First-principles data

| Crystal | System | Method | Remark | Core-level C 1s binding-energy shift (relative to C on Si's site at charge 0) [eV] |
|---|---|---|---|---|
| α-quartz silica | C_O–Na_i complex, charge -1, atom: C with 3 Si at 1.75 to 1.76 Å, part of the defect | PBEsol ΔSCF on r²SCAN geometries | such values missed their lab check | -11.02 |